First-principles data

* amorphous InGaZnO4 (a-InGaZnO4), H atom (neighbours Zn at 1.78 Å (which has 3 O), In at 1.92 Å (5 O); nearest O at 2.59 and 2.71 Å) at an O vacancy holding one H (charge 0; as H on metal; the missing O was bonded to 1 In, 1 Ga and 2 Zn; nearest metals Ga at 2.0 Å, Zn at 2.2 Å, In at 2.3 Å, Zn at 2.4 Å and In at 3.5 Å): DFT-r2SCAN (remark: not checked against measurements; a learned potential made the glass; it may ionize in a larger cell; this form is never the stable one in HSE06) isotropic ¹H hyperfine coupling 69.9 MHz, principal ¹H hyperfine value (smallest in size) 65.4 MHz, principal ¹H hyperfine value (middle in size) 66.1 MHz, principal ¹H hyperfine value (largest in size) 78.0 MHz